DFT results

Within DFT (PBEsol), MnOF$_{2}$ in P4/mmm is found to have a magnetic moment per atom of 0.74 μB/atom.
Within DFT (PBEsol), ordered MnCo$_{2}$Si$_{0.5}$Ge$_{0.5}$ in P4/nmm (2:2 superlattice) is found to have a magnetic moment per atom of 1.25 μB/atom.
Within optPBE-vdW, GaLiCo$_{4}$Ge$_{2}$ in P4/nmm (2:2 superlattice) is found to have a magnetic moment per atom of 0.06 μB/atom.
CuDyOTe in P4/nmm was studied in hybrid DFT (HSE06), where its magnetic moment per atom equals 1.25 μB/atom.
Within BEEF-vdW, D022 Pd$_{3}$V is found to have a magnetic moment per atom of 0.17 μB/atom.
MoGd$_{2}$O$_{2}$ in I4/mmm was studied in DFT (PBEsol), where its magnetic moment per atom equals 3.57 μB/atom.
Na2TiAlTe4 in P-3m1 (1 + 1 superlattice) was studied in WC, where its magnetic moment per atom equals 0.12 μB/atom.
Co$_{2}$WRu in Pmm2 (1:1 superlattice) was studied in DFT-LDA, where its magnetic moment per atom equals 0.00 μB/atom.
Within DFT (r2SCAN), Al$_{2}$CuRuCo in Pmn2$_{1}$ (2:2 superlattice) is found to have a magnetic moment per atom of 0.17 μB/atom.
Ir4Co3Ni3 in Pmmn (2 + 2 superlattice) was studied in DFT (PBEsol) (remark: doubtful), where its magnetic moment per atom equals 0.50 μB/atom.
NdHg in Pm-3m was studied in DFT-LDA, where its magnetic moment per atom equals 2.00 μB/atom.
GaCo$_{3}$Sc$_{2}$Zr$_{2}$ in P4mm (2:2 superlattice) was studied in PBEsol+SOC, where its magnetic moment per atom equals 0.21 μB/atom.
Within DFT (PBEsol), Ni8N in Fm-3m is found to have a magnetic moment per atom of 0.26 μB/atom.
α-manganese selenide was studied in rSCAN (remark: not the ground state), where its magnetic moment per atom equals 2.50 μB/atom.
Within WC, Co2GaGe in Fm-3m is found to have a magnetic moment per atom of 0.30 μB/atom.
Within hybrid DFT (HSE06), Er$_{2}$B$_{3}$C$_{2}$ in Cmmm is found to have a magnetic moment per atom of 0.89 μB/atom.
Within MS-B86bl, Co$_{3}$MoNb$_{2}$Ti$_{2}$ in P4mm (2:2 superlattice) is found to have a magnetic moment per atom of 0.46 μB/atom.
Within hybrid DFT (HSE06), Mg$_{2}$Ca$_{2}$EuSrP$_{2}$As$_{2}$ in Cm (1:1 superlattice) is found to have a magnetic moment per atom of 0.70 μB/atom.
PtIr$_{3}$Eu$_{2}$ in R$\bar{3}$m was studied in DFT (PBEsol), where its magnetic moment per atom equals 2.15 μB/atom.
HfTiI5Br in Cm (1 + 1 superlattice) was studied in r2SCAN+D3(BJ) (remark: doubtful: the k-mesh, or the interpolation on it, may be too coarse), where its magnetic moment per atom equals 0.11 μB/atom.
CrCu$_{2}$SbTe$_{4}$ in R$\bar{3}$m (1:1 superlattice) was studied in hybrid DFT (HSE06), where its magnetic moment per atom equals 0.38 μB/atom.
Within DFT (PBEsol), Al$_{2}$ZnAg$_{2}$Cu$_{2}$Mn in P4mm (1:1 superlattice) is found to have a magnetic moment per atom of 0.44 μB/atom.
CuAuPtFe in I$\bar{4}$m2 was studied in WC, where its magnetic moment per atom equals 0.90 μB/atom.
Within hybrid DFT (HSE06), ErGdB$_{3}$C$_{2}$ in Amm2 (1:1 superlattice) is found to have a magnetic moment per atom of 1.47 μB/atom.